First-principles data

According to LDA on r²SCAN+rVV10 geometries, a shorted capacitor of wurtzite ZnO (0001) between Ti-ended TiN(111) electrodes (8 cation planes thick, rock-salt TiN strained to fit the film, single domain) (remark: not checked against measurements; an interface reacted; sensitive to the k-mesh; carriers spilled into the film in r2SCAN+rVV10, so barriers and fields reflect a pinned band edge, not the interface) has an E$_{z}$ in the film (+z along the out-of-plane polarization) of 2.3 MV/cm.
At the PBEsol ΔSCF on r²SCAN+rVV10 geometries level, an O atom (in C5O5W; bonded to C; O-C 1.13 Å) of the adsorbed product of the step W(CO)6 → W(CO)5* + CO* on bare Pt(111) (coverage 0.94 per nm²) (remark: its lab check passed, but had no case like this; the program warned about the relaxation's electronic state; the product may have lower forms; a charge-transfer final state, so the main line may lie higher) shows an O 1s binding energy (referenced to the Fermi level, calibrated to one measured line) of 532.65 eV.
According to harmonic transition-state theory on r²SCAN+rVV10//rev-vdW-DF2, the surface reaction AlF(ads) + H(ads) → Al(ads) + HF(ads) on Al-terminated NiAl(100) (remark: the same calculation in rev-vdW-DF2 missed its lab check on barriers; freeing the products takes more than this barrier; a much lower path may exist; probably too high; only an estimate, as no saddle converged; a reactant or product has no intact minimum) has a log10 k$_{fwd}$ (s⁻¹ per site, unit coverages) at 200 °C of -8.2, a log10 k$_{fwd}$ (s⁻¹ per site, unit coverages) at 300 °C of -4.5 and a log10 k$_{fwd}$ (s⁻¹ per site, unit coverages) at 400 °C of -1.8.
At the r²SCAN level, In at the coincidence interface of Mo(110) with Ti-terminated TiN(111) (one solute atom per 0.98 nm², matched at 14:13 surface cells, rotated by 0.8°, TiN strained by 0.2% and -2.7%) (remark: not checked against measurements; an idealized interface, with no sites tried inside the TiN) shows an E$_{seg}$,min (from a bulk Mo substitutional site, negative if bound) of -0.61 eV.